Computed values

According to r2SCAN, NbTaB₄ (space group No. 71) has a volume of 9 Å³ per atom.
At the r2SCAN level, In₂CaSe₄ (space group No. 111) shows a volume of 32 Å³ per atom.